monoclinic Y4GaTeSe2 in P2/m, neutral Se monovacancy (V(Se)) (site 2 of 2), relative to the pure elements, supercell of 32 atoms; r²SCAN; formation energy 4.8 eV
tetragonal Nb5Mn in P4/mmm, neutral Nb monovacancy (V(Nb)) (next to 4 Mn and 10 Nb), in the niobium-rich limit, using a cell of 24 atoms; HSE06 (remark: doubtful: it includes the strain energy of another functional's geometry); formation energy 4.3 eV
hexagonal Mg3Y3PtSi2 in P-62m, neutral native Si interstitial (Si(i)), relative to the pure elements, supercell of 27 atoms; SevenNet-l3i5 (machine-learned potential); formation energy 1.5 eV
HfSnS2Te2 in P-3m1, neutral Sn-on-Hf antisite, 24-atom cell, from the pure elements; LDA (remark: doubtful: it includes the strain energy of another functional's geometry); formation energy 2.9 eV
La2PdNi4Sb3 in P-4m2, neutral Ni-on-Sb antisite (4-fold site), 30-atom cell, from the pure elements; r²SCAN+rVV10; formation energy 2.9 eV
orthorhombic Mn2FeGe3 in Cmmm, neutral Ge monovacancy (V(Ge)) (site 1 of 2), relative to the pure elements, supercell of 36 atoms; SevenNet-0 (machine-learned potential); formation energy 1.7 eV
rhombohedral Al3B2As5 in R3m, neutral B monovacancy (V(B)) (site 1 of 2), relative to the pure elements, supercell of 70 atoms; HSE06 (remark: doubtful: it includes the strain energy of another functional's geometry); formation energy 1.6 eV
orthorhombic LaScC in Pmmn, neutral native Sc interstitial (Sc(i)), relative to the pure elements, supercell of 36 atoms; r²SCAN; formation energy 1.1 eV
AuPS2, neutral antisite S on the P sublattice (S(P)) in a sheet, relative to the pure elements, supercell of 32 atoms; HSE06 (remark: doubtful: it includes the strain energy of another functional's geometry); formation energy 2.4 eV
orthorhombic Ni2InSn in Pmm2, neutral Sn monovacancy (V(Sn)) (site 1 of 3), relative to the pure elements, supercell of 24 atoms; BEEF-vdW (remark: doubtful: it includes the strain energy of another functional's geometry); formation energy 2.1 eV
Cd6SSe4Te in Cm, neutral H interstitial, 36-atom cell, from the pure elements; LDA (remark: doubtful: it includes the strain energy of another functional's geometry); formation energy 0.9 eV
Ca3TaO6 in R-3, neutral O vacancy (site 1 of 2), 40-atom cell, from the pure elements; r²SCAN; formation energy -0.6 eV